Relaxed structures from a DFT study of an adlayer of iPr-amd on Al-terminated Ni2Al3(10-11)

They can include metastable forms and reference structures, such as a clean host or a free molecule. Learned potentials proposed many of the starting structures, and made any amorphous part.

A slab (Al96C40H85N10Ni48), relaxed in rev-vdW-DF2 with the first 80 atoms held:
279
Lattice="14.4624 0 0 -5.5086 13.3723 0 0 0 30" pbc="T T F"
Al 3.022 0.398 6
Al 11.372 2.069 6
Al 5.26 3.741 6
Al -0.852 5.412 6
Al 7.498 7.084 6
Al 1.386 8.755 6
Al 9.737 10.427 6
Al 3.625 12.099 6
Al 5.679 1.039 6.107
Al 8.526 1.554 6.054
Al -0.432 2.711 6.107
Al 2.414 3.226 6.054
Al 7.918 4.382 6.107
Al 10.764 4.897 6.054
Al 1.806 6.054 6.107
Al 4.652 6.569 6.054
Al 10.156 7.725 6.107
Al -1.46 8.24 6.054
Al 4.044 9.397 6.107
Al 6.891 9.912 6.054
Al -2.068 11.068 6.107
Al 0.779 11.583 6.054
Al 6.283 12.74 6.107
Al -5.333 13.255 6.054
Ni 1.365 1.507 7.418
Ni 9.716 3.178 7.418
Ni 3.604 4.85 7.418
Ni -2.508 6.521 7.418
Ni 5.842 8.193 7.418
Ni -0.27 9.864 7.418
Ni 8.081 11.536 7.418
Ni 1.969 13.207 7.418
Ni 10.133 0.478 7.528
Ni 4.022 2.149 7.528
Ni 12.372 3.821 7.528
Ni 6.26 5.492 7.528
Ni 0.148 7.164 7.528
Ni 8.498 8.835 7.528
Ni 2.386 10.507 7.528
Ni -3.725 12.178 7.528
Al 5.819 0.945 8.839
Al -0.292 2.617 8.839
Al 8.058 4.288 8.839
Al 1.946 5.96 8.839
Al 10.296 7.631 8.839
Al 4.184 9.303 8.839
Al -1.928 10.974 8.839
Al 6.423 12.646 8.839
Al 2.973 0.43 8.892
Al 8.477 1.587 8.946
Al 11.324 2.102 8.892
Al 2.365 3.258 8.946
Al 5.212 3.773 8.892
Al 10.716 4.929 8.946
Al -0.9 5.445 8.892
Al 4.604 6.601 8.946
Al 7.45 7.116 8.892
Al -1.508 8.273 8.946
Al 1.338 8.788 8.892
Al 6.843 9.944 8.946
Al 9.689 10.459 8.892
Al 0.73 11.616 8.946
Al 3.577 12.131 8.892
Al -5.381 13.287 8.946
Ni 10.275 0.383 10.257
Ni 4.163 2.054 10.257
Ni 12.514 3.726 10.257
Ni 6.402 5.397 10.257
Ni 0.29 7.069 10.257
Ni 8.64 8.74 10.257
Ni 2.529 10.412 10.257
Ni -3.583 12.083 10.257
Ni 12.932 1.025 10.366
Ni 6.82 2.696 10.366
Ni 0.708 4.368 10.366
Ni 9.058 6.04 10.366
Ni 2.946 7.711 10.366
Ni -3.166 9.383 10.366
Ni 5.185 11.054 10.366
Ni -0.927 12.726 10.366
Al 8.6 1.543 11.622
Al 2.44 3.193 11.634
Al 10.341 7.607 11.624
Al -1.378 8.239 11.629
Al 2.925 0.486 11.728
Al 5.825 0.946 11.68
Al 5.121 3.791 11.71
Al 10.854 4.811 11.702
Al -0.975 5.521 11.698
Al 4.729 6.498 11.709
Al 7.396 7.166 11.71
Al 1.281 8.807 11.738
Al 6.958 9.845 11.659
Al 9.627 10.49 11.715
Al 0.872 11.511 11.716
Al 3.513 12.189 11.716
Al -5.261 13.229 11.673
Al 11.275 2.117 11.766
Al 7.968 4.319 11.796
Al 1.879 5.988 11.811
Al 4.11 9.331 11.783
Al -2.013 11.023 11.794
Al 6.368 12.71 11.78
Al -0.388 2.696 11.884
Ni 9.182 5.912 13.121
Ni 5.338 10.95 13.099
Ni -2.626 6.596 13.247
Ni 5.722 8.181 13.23
Ni -2.945 9.255 13.241
Ni 7.984 11.591 13.174
Ni -0.769 12.58 13.204
Ni 13.102 0.908 13.344
Ni 1.288 1.557 13.302
Ni 7.09 2.559 13.281
Ni 9.694 3.282 13.299
Ni 3.527 4.952 13.296
Ni 3.109 7.607 13.278
Ni -0.332 9.961 13.28
Ni 1.835 13.28 13.281
Ni 0.966 4.194 13.41
Al 9.782 7.922 14.186
Al 2.937 0.182 14.344
Al 5.428 1.234 14.312
Al 9.086 1.224 14.253
Al 2.973 2.909 14.275
Al 5.489 3.995 14.292
Al -1.005 5.145 14.295
Al 7.299 6.783 14.303
Al -0.963 7.912 14.287
Al 9.796 10.52 14.343
Al 3.516 11.933 14.329
Al 11.664 2.449 14.37
Al 1.553 8.992 14.351
Al 7.134 9.703 14.439
Al -5.167 13.077 14.46
Al 10.743 5.063 14.721
Al 1.73 6.137 14.734
Al 0.839 11.588 14.747
Al 8.108 4.187 14.847
Al 4.638 6.526 14.775
Al 4.301 9.385 14.754
Al -1.975 10.908 14.774
Al 6.272 12.557 14.751
Al -0.075 2.613 15.067
H 10.264 7.676 16.14
C 6.342 10.206 16.29
H 2.69 1.865 16.377
N 6.455 11.672 16.419
N 10.107 5.66 16.529
N 4.984 9.683 16.469
H 13.606 0.326 16.629
H 10.159 1.978 16.577
H 6.336 5.845 16.618
H -1.912 6.645 16.587
H 1.811 13.292 16.605
H 2.446 3.616 16.728
H 4.711 3.865 16.735
N 2.007 6.271 16.734
N 4.355 6.35 16.699
N 0.455 11.752 16.664
H 4.724 0.514 16.82
N 8.608 3.958 16.811
H -1.356 4.54 16.765
H -0.018 6.083 16.796
H 7.336 8.368 16.778
N -1.707 10.811 16.755
H 7.564 2.203 16.884
H 2.181 10.131 16.89
H -3.756 10.622 16.921
H 9.046 12.222 16.929
H 11.538 3.788 17.015
C 10.467 6.995 17.012
H 8.368 9.798 16.953
H -3.217 13.027 16.978
N 0.056 2.529 17.076
H 0.305 8.484 17.085
C 7.347 9.416 17.124
C 2.48 2.606 17.172
H -2.264 8.249 17.242
H 12.563 1.824 17.26
C -2.529 7.185 17.314
H 2.912 8.579 17.328
C -0.557 11.178 17.342
C 9.464 4.824 17.355
C 5.542 5.758 17.381
C 3.188 6.368 17.361
C 1.097 12.917 17.363
C 8.31 12.912 17.371
H 9.339 0.738 17.518
H 5.896 1.629 17.518
C 9.575 1.806 17.493
C 8.326 2.684 17.519
C 12.521 3.938 17.467
C 0.748 6.387 17.531
H 4.172 11.329 17.473
C 5.513 0.606 17.582
H 6.228 3.734 17.626
C 5.286 4.272 17.579
C 2.852 9.635 17.602
C 4.245 10.226 17.604
C -2.947 10.954 17.602
C 7.042 12.147 17.672
C 1.178 2.274 17.84
C 13.186 2.593 17.752
H 3.323 2.557 17.865
C -3.112 12.437 17.902
H 8.556 7.208 18.025
C 0.401 7.811 17.953
H 9.559 8.652 18.017
C 9.584 7.567 18.116
H 14.264 0.038 18.243
H 11.483 0.582 18.179
H 7.173 9.383 18.215
H -2.284 6.822 18.324
H 7.35 11.273 18.264
H 10.221 2.024 18.353
H 12.39 4.517 18.387
H -2.236 12.801 18.448
H 4.726 4.071 18.507
H 0.901 4.418 18.484
H -0.549 7.803 18.495
H -3.985 12.622 18.529
H 5.043 0.496 18.573
C 6.164 6.366 18.645
H 6.223 7.459 18.598
H 1.141 8.237 18.633
H 2.401 9.703 18.601
H 2.55 11.836 18.617
C 6.109 12.95 18.576
C 0.582 5.436 18.722
H 7.19 5.98 18.7
H 5.122 12.485 18.666
C 1.904 12.716 18.658
H 8.064 0.21 18.802
C 9.79 4.824 18.836
C -0.363 10.903 18.82
C 3.263 6.568 18.86
C -3.167 10.215 18.941
N 1.122 1.805 19.05
C 7.776 2.778 18.974
H -0.485 5.395 18.969
H 10.656 5.456 19.034
H -2.837 9.172 18.957
C 4.844 9.986 19.006
H 0.695 10.747 19.02
H 6.94 2.086 19.124
H 4.098 7.226 19.084
H 9.953 7.343 19.126
H -0.883 9.985 19.09
H 10.211 10.226 19.127
H 7.409 3.775 19.232
H 10.057 3.814 19.161
H 4.921 8.913 19.221
H 5.829 10.433 19.157
C 13.032 2.387 19.274
H 2.372 7.041 19.26
H 3.182 1.341 19.419
H 3.412 5.621 19.397
H 11.955 2.521 19.491
H 8.957 5.164 19.464
H -0.727 11.708 19.476
H 13.345 1.413 19.643
H 1.092 5.76 19.634
H 5.668 6.064 19.577
H 1.27 12.661 19.551
H 6.538 13.039 19.587
H 8.549 2.506 19.706
H -0.883 3.155 19.835
H 2.876 3.782 19.826
H 4.171 10.426 19.762
H -2.707 10.744 19.784
C 2.264 1.694 19.937
C 2.594 3.043 20.587
H -3.836 13.069 20.607
C 1.931 0.675 21.033
H 1.712 3.43 21.121
H 3.426 2.947 21.304
H 1.064 1.026 21.615
H 2.782 0.543 21.72

A slab (Al96C48H102N12Ni48), relaxed in rev-vdW-DF2 with the first 80 atoms held:
306
Lattice="14.4624 0 0 -5.5086 13.3723 0 0 0 30" pbc="T T F"
Al 3.022 0.398 6
Al 11.372 2.069 6
Al 5.26 3.741 6
Al -0.852 5.412 6
Al 7.498 7.084 6
Al 1.386 8.755 6
Al 9.737 10.427 6
Al 3.625 12.099 6
Al 5.679 1.039 6.107
Al 8.526 1.554 6.054
Al -0.432 2.711 6.107
Al 2.414 3.226 6.054
Al 7.918 4.382 6.107
Al 10.764 4.897 6.054
Al 1.806 6.054 6.107
Al 4.652 6.569 6.054
Al 10.156 7.725 6.107
Al -1.46 8.24 6.054
Al 4.044 9.397 6.107
Al 6.891 9.912 6.054
Al -2.068 11.068 6.107
Al 0.779 11.583 6.054
Al 6.283 12.74 6.107
Al -5.333 13.255 6.054
Ni 1.365 1.507 7.418
Ni 9.716 3.178 7.418
Ni 3.604 4.85 7.418
Ni -2.508 6.521 7.418
Ni 5.842 8.193 7.418
Ni -0.27 9.864 7.418
Ni 8.081 11.536 7.418
Ni 1.969 13.207 7.418
Ni 10.133 0.478 7.528
Ni 4.022 2.149 7.528
Ni 12.372 3.821 7.528
Ni 6.26 5.492 7.528
Ni 0.148 7.164 7.528
Ni 8.498 8.835 7.528
Ni 2.386 10.507 7.528
Ni -3.725 12.178 7.528
Al 5.819 0.945 8.839
Al -0.292 2.617 8.839
Al 8.058 4.288 8.839
Al 1.946 5.96 8.839
Al 10.296 7.631 8.839
Al 4.184 9.303 8.839
Al -1.928 10.974 8.839
Al 6.423 12.646 8.839
Al 2.973 0.43 8.892
Al 8.477 1.587 8.946
Al 11.324 2.102 8.892
Al 2.365 3.258 8.946
Al 5.212 3.773 8.892
Al 10.716 4.929 8.946
Al -0.9 5.445 8.892
Al 4.604 6.601 8.946
Al 7.45 7.116 8.892
Al -1.508 8.273 8.946
Al 1.338 8.788 8.892
Al 6.843 9.944 8.946
Al 9.689 10.459 8.892
Al 0.73 11.616 8.946
Al 3.577 12.131 8.892
Al -5.381 13.287 8.946
Ni 10.275 0.383 10.257
Ni 4.163 2.054 10.257
Ni 12.514 3.726 10.257
Ni 6.402 5.397 10.257
Ni 0.29 7.069 10.257
Ni 8.64 8.74 10.257
Ni 2.529 10.412 10.257
Ni -3.583 12.083 10.257
Ni 12.932 1.025 10.366
Ni 6.82 2.696 10.366
Ni 0.708 4.368 10.366
Ni 9.058 6.04 10.366
Ni 2.946 7.711 10.366
Ni -3.166 9.383 10.366
Ni 5.185 11.054 10.366
Ni -0.927 12.726 10.366
Al 8.59 1.499 11.604
Al 10.84 4.862 11.646
Al -1.361 8.193 11.592
Al 6.958 9.855 11.639
Al 0.83 11.503 11.569
Al 5.761 0.965 11.741
Al -0.266 2.598 11.668
Al 2.51 3.166 11.654
Al 8.05 4.292 11.705
Al 1.987 5.937 11.683
Al 4.818 6.467 11.731
Al 10.284 7.631 11.688
Al 4.244 9.279 11.654
Al 9.609 10.481 11.748
Al -1.985 11.007 11.675
Al 3.519 12.132 11.71
Al -5.243 13.196 11.738
Al 2.927 0.448 11.813
Al 11.286 2.146 11.8
Al -0.93 5.479 11.785
Al 6.386 12.678 11.767
Al 5.189 3.781 11.877
Al 7.448 7.148 11.874
Al 1.371 8.757 11.963
Ni -0.387 9.93 13.044
Ni 3.203 7.554 13.079
Ni -2.997 9.254 13.139
Ni 1.864 13.187 13.143
Ni 6.947 2.521 13.226
Ni 0.907 4.281 13.158
Ni -2.576 6.654 13.249
Ni 5.419 10.943 13.232
Ni -0.749 12.587 13.201
Ni 13.036 0.957 13.276
Ni 1.277 1.513 13.287
Ni 9.646 3.255 13.257
Ni 9.186 5.956 13.267
Ni 5.774 8.227 13.34
Ni 3.575 4.907 13.429
Ni 8.017 11.725 13.381
Al 3.76 9.482 14.246
Al 1.267 11.037 14.159
Al 8.786 1.323 14.261
Al -0.563 2.869 14.302
Al 1.663 6.317 14.322
Al -0.847 8.068 14.261
Al 7.329 9.681 14.314
Al 3.658 12.109 14.33
Al 2.724 2.956 14.36
Al 7.816 4.394 14.406
Al 11.055 4.791 14.357
Al 9.925 7.931 14.361
Al 9.898 10.713 14.366
Al -1.933 10.958 14.41
Al -0.826 5.47 14.485
Al 5.786 0.826 14.634
Al 11.315 2.115 14.643
Al 6.228 12.808 14.642
Al 2.965 0.212 14.66
Al 5.319 3.572 14.788
Al 4.639 6.619 14.797
Al 7.327 7.002 14.831
Al 0.21 0.091 14.892
H -2.045 10.099 16.163
H -0.663 11.338 16.232
H 2.647 9.161 16.344
H 1.213 12.146 16.305
H 0.91 3.425 16.368
H 10.511 3.87 16.403
H 7.105 11.268 16.513
H 8.681 0.285 16.581
N 5.991 0.676 16.567
N 10.981 1.907 16.609
N -2.971 13.042 16.563
N 6.162 13.067 16.613
H 8.354 2.46 16.707
N 5.454 2.936 16.742
H 2.647 6.712 16.7
N 4.641 7.177 16.724
C -1.529 10.901 16.747
H 4.478 11.094 16.73
N 0.561 0.841 16.794
N 6.982 7.124 16.846
H 13.265 1.875 16.912
H 5.024 4.915 16.934
H 8.981 6.727 16.933
H -4.263 10.695 16.985
H -2.585 8.057 17.05
H 8.393 9.318 17.106
C 1.2 12.87 17.147
C 10.384 3.123 17.217
H 2.813 4.565 17.225
H -2.234 6.327 17.245
C 1.712 0.441 17.32
C 11.155 0.75 17.269
C 5.667 1.746 17.315
H 3.113 2.833 17.349
C 0.337 3.308 17.3
H -0.472 4.053 17.27
H 8.469 4.099 17.344
H 5.552 9.834 17.313
C 6.474 11.775 17.273
C 8.873 3.08 17.448
C 3.292 7.321 17.37
C 5.787 7.389 17.406
C 2.682 8.722 17.357
C -2.497 11.875 17.378
C 2.636 13.234 17.446
C -0.248 1.901 17.463
C 5.257 10.876 17.472
C 4.903 4.027 17.572
C 8.254 7.199 17.625
H -0.217 7.644 17.623
H -1.117 10.234 17.583
H 1.641 8.67 17.717
C 3.395 3.808 17.768
C -2.297 7.289 17.786
H 9.852 8.627 17.828
H 3.173 12.338 17.775
C 8.759 8.62 17.872
C -3.687 11.054 17.855
H 3.22 9.418 18.015
H 0.995 3.569 18.139
H 12.168 3.928 18.185
H 8.16 0.586 18.268
H 1.123 11.045 18.282
H -1.995 12.24 18.284
H 8.258 12.404 18.313
C 11.106 3.761 18.403
H -3.32 10.203 18.441
C 0.744 12.073 18.392
H 8.6 2.718 18.453
H 11.364 7.211 18.536
C -0.956 7.644 18.455
H 4.825 10.962 18.483
H -4.366 11.63 18.493
C 7.355 11.821 18.517
H 10.656 4.748 18.583
H -0.321 11.96 18.591
C 10.758 0.635 18.725
C 2.109 0.761 18.744
C 5.502 1.552 18.807
H 3.088 3.834 18.826
H 8.12 5.353 18.823
H -0.179 5.63 18.751
H 2.086 6.313 18.846
C 3.095 6.741 18.785
C 5.72 7.963 18.814
H 7.668 10.799 18.757
H 3.163 0.535 18.906
H 6.663 3.866 18.869
C 5.684 4.356 18.862
H 5.872 5.428 18.91
C 8.374 6.409 18.935
H 4.831 8.582 18.938
H 8.485 8.99 18.871
H 5.211 0.525 19.02
H 9.97 1.349 18.97
C -0.582 1.73 18.961
H 1.963 1.82 18.969
H 3.805 5.952 19.042
H 6.593 8.587 19.016
N -0.915 8.993 18.982
H 4.88 13.005 18.956
H 4.736 2.208 19.222
H 12.972 2.302 19.17
H 13.713 0.693 19.262
H 11.014 3.186 19.335
H 9.426 6.471 19.257
H 1.195 12.48 19.31
H 11.606 0.841 19.386
H 6.439 1.745 19.352
C -0.527 6.473 19.369
H 6.849 12.219 19.404
H 1.529 0.186 19.481
H 0.193 2.152 19.613
H 5.678 7.183 19.585
H 3.156 7.523 19.555
H 5.15 4.071 19.78
H 7.774 6.828 19.752
H -1.349 6.101 19.995
H 0.293 6.775 20.035
C -1.522 9.42 20.101
N -1.584 10.731 20.298
H -2.83 7.739 20.589
H -4.166 11.486 20.748
H 1.347 8.577 20.975
C -2.106 8.4 21.09
H 11.879 4.73 21.245
H -1.948 12.461 21.3
Al 1.582 4.377 21.529
H -1.309 7.758 21.492
C -2.115 11.378 21.484
C -3.643 11.265 21.69
H 3.196 7.141 21.902
H -2.618 8.871 21.933
C 1.714 8.674 22.008
H 2.478 9.467 22.028
H -3.965 10.266 22.018
H -1.199 2.982 22.3
C 11.827 4.557 22.329
N 1.445 6.207 22.315
N -0.15 4.712 22.446
H -3.982 11.99 22.449
H 10.985 3.877 22.532
C 2.312 7.361 22.529
H 0.871 9.021 22.622
H -0.267 11.239 22.617
C -1.323 3.942 22.837
H 11.605 5.52 22.812
C -1.345 11.095 22.79
C 0.296 5.885 22.925
H -1.495 10.069 23.158
H -1.663 11.786 23.588
H -0.126 7.746 23.931
H -1.446 6.556 24.007
C -0.358 6.68 24.024
C 2.831 7.494 23.968
H 3.633 8.248 24.009
C -1.39 3.593 24.33
H 3.241 6.537 24.323
H 12.294 2.835 24.505
H -0.429 3.181 24.673
H 2.043 7.813 24.665
H -1.633 4.466 24.951
H 0.01 6.332 25.001

A slab (Al96C48H102N12Ni48), relaxed in rev-vdW-DF2 with the first 80 atoms held:
306
Lattice="14.4624 0 0 -5.5086 13.3723 0 0 0 30" pbc="T T F"
Al 3.022 0.398 6
Al 11.372 2.069 6
Al 5.26 3.741 6
Al -0.852 5.412 6
Al 7.498 7.084 6
Al 1.386 8.755 6
Al 9.737 10.427 6
Al 3.625 12.099 6
Al 5.679 1.039 6.107
Al 8.526 1.554 6.054
Al -0.432 2.711 6.107
Al 2.414 3.226 6.054
Al 7.918 4.382 6.107
Al 10.764 4.897 6.054
Al 1.806 6.054 6.107
Al 4.652 6.569 6.054
Al 10.156 7.725 6.107
Al -1.46 8.24 6.054
Al 4.044 9.397 6.107
Al 6.891 9.912 6.054
Al -2.068 11.068 6.107
Al 0.779 11.583 6.054
Al 6.283 12.74 6.107
Al -5.333 13.255 6.054
Ni 1.365 1.507 7.418
Ni 9.716 3.178 7.418
Ni 3.604 4.85 7.418
Ni -2.508 6.521 7.418
Ni 5.842 8.193 7.418
Ni -0.27 9.864 7.418
Ni 8.081 11.536 7.418
Ni 1.969 13.207 7.418
Ni 10.133 0.478 7.528
Ni 4.022 2.149 7.528
Ni 12.372 3.821 7.528
Ni 6.26 5.492 7.528
Ni 0.148 7.164 7.528
Ni 8.498 8.835 7.528
Ni 2.386 10.507 7.528
Ni -3.725 12.178 7.528
Al 5.819 0.945 8.839
Al -0.292 2.617 8.839
Al 8.058 4.288 8.839
Al 1.946 5.96 8.839
Al 10.296 7.631 8.839
Al 4.184 9.303 8.839
Al -1.928 10.974 8.839
Al 6.423 12.646 8.839
Al 2.973 0.43 8.892
Al 8.477 1.587 8.946
Al 11.324 2.102 8.892
Al 2.365 3.258 8.946
Al 5.212 3.773 8.892
Al 10.716 4.929 8.946
Al -0.9 5.445 8.892
Al 4.604 6.601 8.946
Al 7.45 7.116 8.892
Al -1.508 8.273 8.946
Al 1.338 8.788 8.892
Al 6.843 9.944 8.946
Al 9.689 10.459 8.892
Al 0.73 11.616 8.946
Al 3.577 12.131 8.892
Al -5.381 13.287 8.946
Ni 10.275 0.383 10.257
Ni 4.163 2.054 10.257
Ni 12.514 3.726 10.257
Ni 6.402 5.397 10.257
Ni 0.29 7.069 10.257
Ni 8.64 8.74 10.257
Ni 2.529 10.412 10.257
Ni -3.583 12.083 10.257
Ni 12.932 1.025 10.366
Ni 6.82 2.696 10.366
Ni 0.708 4.368 10.366
Ni 9.058 6.04 10.366
Ni 2.946 7.711 10.366
Ni -3.166 9.383 10.366
Ni 5.185 11.054 10.366
Ni -0.927 12.726 10.366
Al 8.57 1.475 11.631
Al 2.503 3.153 11.625
Al 10.857 4.885 11.648
Al 1.986 5.929 11.65
Al -1.376 8.213 11.601
Al 4.257 9.255 11.6
Al 6.991 9.863 11.634
Al 0.837 11.535 11.638
Al 11.26 2.151 11.712
Al -0.269 2.6 11.657
Al 8.08 4.28 11.653
Al 4.803 6.452 11.697
Al -1.98 11.026 11.715
Al 6.406 12.653 11.725
Al -5.228 13.164 11.712
Al 5.754 0.963 11.781
Al -0.92 5.477 11.771
Al 10.253 7.661 11.766
Al 3.519 12.136 11.756
Al 2.947 0.434 11.864
Al 5.178 3.779 11.861
Al 7.429 7.133 11.855
Al 9.659 10.468 11.862
Al 1.357 8.788 11.971
Ni 3.189 7.548 13.025
Ni 13.087 0.922 13.145
Ni 0.916 4.266 13.131
Ni -0.402 9.976 13.116
Ni 5.34 10.916 13.135
Ni 6.931 2.57 13.235
Ni 9.618 3.262 13.223
Ni -2.541 6.613 13.234
Ni -3.013 9.245 13.203
Ni 1.26 1.487 13.289
Ni 9.224 5.973 13.308
Ni 5.742 8.23 13.257
Ni 1.863 13.249 13.254
Ni 3.531 4.915 13.358
Ni 8.052 11.621 13.383
Ni -0.744 12.644 13.373
Al 3.632 9.51 14.149
Al -0.792 8.034 14.222
Al -0.503 2.813 14.314
Al 2.726 2.942 14.293
Al 7.717 4.482 14.29
Al 1.641 6.338 14.264
Al 7.168 9.7 14.319
Al 1.173 11.146 14.319
Al 8.774 1.396 14.356
Al 11.354 2.058 14.356
Al 11.084 4.727 14.368
Al 3.66 12.105 14.417
Al -0.791 5.404 14.451
Al -2.061 11.009 14.454
Al 6.2 12.753 14.451
Al 5.744 1.03 14.733
Al 4.699 6.585 14.672
Al 10.277 7.733 14.668
Al 2.898 0.284 14.8
Al 5.218 3.757 14.816
Al 7.409 7.099 14.803
Al 9.793 10.499 14.76
Al -5.325 13.298 14.77
H 2.959 8.248 15.976
H 12.892 1.536 16.209
H -1.996 6.883 16.165
H 2.008 13.031 16.224
H 2.427 4.076 16.324
H 8.958 4.744 16.253
N 4.677 7.279 16.516
N 10.83 8.034 16.536
N 0.182 0.594 16.645
N 6.344 1.271 16.626
H 8.846 1.996 16.56
H 6.763 9.754 16.631
N 9.544 9.955 16.713
N 2.464 0.152 16.805
H 9.606 0.386 16.837
N 5.176 3.274 16.814
N 6.928 6.792 16.826
H 8.378 11.639 16.821
C 3.448 8.003 16.947
H -1.039 13.133 16.883
H 7.404 4.262 17.013
H 2.118 6.27 17.044
H -2.384 10.954 17.002
C 7.449 0.362 17.073
C 13.448 1.342 17.148
H -0.002 3.288 17.111
C -2.496 7.248 17.082
H -1.073 8.897 17.149
H 4.415 9.957 17.117
C 8.808 1.067 17.171
H 2.713 2.555 17.225
C 8.353 4.788 17.177
H 4.325 5.123 17.225
C 2.774 3.649 17.283
H 10.92 5.338 17.274
H 8.94 6.844 17.255
C 5.731 7.108 17.343
C 10.206 8.953 17.299
C 1.3 0.489 17.387
C 5.971 2.328 17.365
H 2.697 9.923 17.549
C 8.54 10.759 17.464
C 4.211 4.099 17.608
C 8.084 6.244 17.599
C 3.642 9.362 17.628
C 7.206 10.042 17.602
C -1.884 13.005 17.582
H 6.652 12.987 17.561
C -0.747 2.742 17.711
H 12.77 3.302 17.654
C 2.39 7.149 17.651
C 11.636 5.957 17.837
H 1.482 7.758 17.776
C -1.425 8.075 17.793
H 8.926 4.238 17.939
H -1.898 5.375 17.933
C -1.981 11.509 17.866
C 12.432 0.586 18.003
H 2.063 4.006 18.045
H -0.567 7.421 18.007
H 11.505 1.177 18.076
H 6.484 10.687 18.127
H -0.986 11.109 18.116
H 0.899 12.114 18.118
H 9.104 1.356 18.211
H 7.335 9.114 18.172
C 1.734 12.812 18.279
H 2.663 12.231 18.393
H 2.693 6.792 18.646
H 3.897 9.303 18.694
H -2.625 11.305 18.733
H 3.89 1.44 18.784
C 6.55 2.493 18.758
H -0.424 2.75 18.761
C 5.485 7.287 18.83
H -1.755 8.504 18.75
C 10.235 8.787 18.8
C 8.922 11.304 18.845
C 4.045 0.36 18.863
C 1.214 0.797 18.87
H 7.508 1.978 18.868
H 11.244 6.102 18.855
H -4.485 11.572 18.906
H 5.108 0.174 19.022
H 12.741 0.419 19.045
H 6.736 3.547 18.965
H 4.42 7.353 19.039
H 8.326 12.201 19.026
H 1.705 1.753 19.1
C 4.289 4.19 19.145
C 8.138 6.271 19.137
H 10.688 7.841 19.087
H 0.178 0.852 19.201
H 5.956 8.201 19.217
H 9.217 8.799 19.2
H 1.608 13.333 19.236
H -3.671 9.591 19.3
H 3.522 4.917 19.45
H 9.171 6.015 19.414
H 5.867 6.447 19.404
H 1.702 0.026 19.466
H 5.891 2.103 19.542
H 5.242 4.545 19.541
H -0.003 5.479 19.514
H 4.043 3.24 19.64
H 7.505 5.501 19.601
H 7.904 7.241 19.587
H 9.6 3.645 19.739
H 8.688 10.61 19.661
H 5.059 10.837 19.776
H -1.976 13.363 19.76
N 9.752 1.663 20.116
N 4.654 12.797 20.091
H 11.979 3.189 20.287
H 1.343 4.647 20.34
C 0.438 5.254 20.497
C 9.837 3.015 20.623
H 1.481 7.116 20.594
H 2.784 10.96 20.711
C 4.902 11.487 20.662
C 10.132 0.561 20.778
C 11.243 3.488 21.049
H -0.284 4.638 21.054
H 11.267 4.589 21.134
Al -0.763 9.369 21.132
H 7.022 11.838 21.099
C 0.784 6.551 21.241
H 7.774 3.074 21.327
H 9.674 7.476 21.329
N -0.368 7.434 21.361
C 3.664 10.902 21.369
H 6.449 10.2 21.505
C 6.176 11.271 21.516
H 3.826 9.843 21.639
C 8.765 3.413 21.664
H 8.734 4.51 21.786
N -2.305 8.309 21.894
H 11.559 3.069 22.016
C -1.462 7.29 22.128
H -3.82 9.631 22.181
C 10.536 0.616 22.259
H 2.516 5.812 22.322
H 3.423 11.451 22.293
H 11.63 0.546 22.364
C 9.783 7.695 22.399
C 1.546 6.283 22.548
C -3.515 8.667 22.632
H 6.051 11.565 22.567
H 10.212 1.539 22.748
H 8.945 2.975 22.656
H -1.222 5.27 22.847
H 8.843 8.141 22.758
H 4.59 13.15 22.816
H 9.917 6.74 22.928
H 1.742 7.226 23.079
H 1.002 5.609 23.223
C -1.644 6.226 23.177
H 11.762 6.073 23.418
H -1.119 6.526 24.098
C -3.287 8.943 24.125
H -2.457 9.651 24.264
H 10.271 9.383 24.571
H -3.055 8.024 24.682
